Si (Fd-3m), Si-site In at a full 60° dislocation, Burgers vector 1/2⟨110⟩, line along ⟨110⟩, glide plane (111), core structure: glide set, with a 5/7 ring and its core atoms paired along the line, one defect per 15.4 Å of line by r²SCAN (remark: this method missed its lab check) => defect–dislocation interaction energy, attraction counted as positive, Fermi energy 0.21 eV above the valence band edge 1.21 eV, defect–dislocation interaction energy, attraction counted as positive, Fermi energy 0.34 eV above the valence band edge 1.21 eV
GaAs (F-43m), As-site Si in the core of the 90° As-core Shockley partial, Burgers vector 1/6⟨112⟩, line along ⟨110⟩, glide plane (111), core structure: glide set, with the double-period reconstruction, one defect per 16.0 Å of line by dielectric-dependent r2SCAN hybrid on r2SCAN geometries (remark: the same calculation in r2SCAN missed its lab check in Si; includes the potential of a charged line, which depends on the cell) => segregation energy to the dislocation for charge state -1, sign chosen so that positive means attraction 0.94 eV